Simulation summary

amorphous 3:1:2 indium-gallium-zinc oxide, Zn atom (bonded to 4 O; 3.25 Å from the defect) at an O vacancy (charge 0; the missing O was bonded to 3 In and 1 Ga; nearest metals In at 1.9 Å, In at 2.1 Å, In at 2.3 Å, Ga at 2.9 Å and Zn at 3.3 Å)
functional: r²SCAN
remark: such values missed their lab check; a learned potential made the glass
⁶⁷Zn NQCC (C_Q): 8.8 MHz
EFG tensor asymmetry: 0.78

tetragonal P42/nmc HfO2 with Ca and Ta substituting 6.25% and 12.5% of the cations, respectively, stress-free, Hf26Ta4Ca2O64 SQS supercell, one configuration
functional: DFT-LDA
remark: the same calculation in r2SCAN+rVV10 missed its lab check; the tetragonal cell is distorted, and is tetragonal only on average
orientationally averaged static dielectric constant, clamped cell: 35.5
lowest principal static κ at fixed strain: 20.6
intermediate principal static dielectric constant at constant strain: 37.0
highest principal static k value at fixed strain: 49.0